Formula  Space group  System  Functional  Remark  Result  expt.
In5Ga3Se6S2  P3m1  +0.8% uniaxial strain along [0001]  r2SCAN+rVV10  -  calculated minimum direct band gap 0.967 eV  -
orthorhombic La2PdNiGa4  Amm2  [010] axis strained uniaxially by +1%  PET-OMat-S (machine-learned potential)  -  mean atomic volume 21.0 Å^3/atom  -
orthorhombic dinickel germanide  Pnma  -  GGA-PBE  doubtful: the average over energy may be far from the value at the Fermi level itself, and can even change the other way  density of states N(E) averaged over approximately E_F ± 0.4 eV 0.492 states/eV per atom  -
trigonal NbSTe  P-3m1  ordered, space group P3m1, 25% unlike pairs  PBE+D3(BJ)  -  ρ 6.387 g cm⁻³; average nearest-neighbor distance ⟨d_NN⟩ 2.565 Å; a 3.476 Å; cell parameter along the c axis 25.11 Å  -
tetragonal HfNbC2  P4/mmm  -  vdW-DF  -  calculated E_gap 0.00 eV  -
rhombohedral Rb3Au3Sb2  R-3m  [0001] axis strained uniaxially by -1.5%  GGA-PBE  -  hole effective mass m_h* harmonically averaged over directions 0.461 m_e; E_strain 0.709 meV atom⁻¹; uniaxial stress σ (positive in tension) -0.429 GPa  -
cubic Cs2AgCoF6  Fm-3m  -  GGA-PBE  -  net spin moment 0.36 μB/atom  -
Heusler MnFe2Al  Fm-3m  -  GGA-PBEsol  not the ground state  net spin moment 0.50 μB/atom  saturation moment per atom = 0.395 μB (L2_1)
trigonal Ge5Si  P-3m1  (0001) in-plane biaxial strain of -3%  PET-OMAD-S (machine-learned potential)  -  mean atomic volume 21.2 Å^3/atom  -
monoclinic Ta2Nb2AsP3  C2  uniaxial strain ∥ [100]: +2%, transverse dimensions constant  r2SCAN meta-GGA  doubtful  density of states N(E) averaged over approximately E_F ± 0.2 eV 0.095 states/eV per atom  -
InAlMgO4  R3m  +3% shear strain between [11-20] and [0001]  GGA-PBE  -  average electron effective mass 0.30 m_e  -
rhombohedral BiSbSTe2  R3m  (0001) in-plane biaxial strain of -2.4%  DFT-LDA  -  average electron effective mass 0.13 m_e  -
trigonal HfZr3CN3  P3m1  -  GGA-PBEsol  -  calculated E_gap 0.00 eV  -
Fe3Ni2  P4/mmm  +0.75% biaxial strain in the (100) plane  GGA-PBE  -  density of states N(E) averaged over approximately E_F ± 0.2 eV 0.695 states/eV per atom; spin polarization near E_F -41.97 %; largest atomic spin magnetic moment 2.655 Bohr magnetons; E_strain 1.458 meV atom⁻¹; direction-averaged in-plane stress σ_ip (positive for tension) 2.902 GPa  unstrained Fe0.6Ni0.4 (alloy, Fm-3m): ordered moment = 2.44 μB (polycrystal, for Fe, 298 K, disordered, neutron scattering)
monoclinic Ag2TaNbO6  C2  -  SevenNet-l3i5 (machine-learned potential)  without LO-TO splitting  ω_max(Γ) 730 cm-1  -
trigonal YTiZr2  P3m1  -  MACE-MPA-0 (machine-learned potential)  -  mean atomic volume 23.6 Å^3/atom  -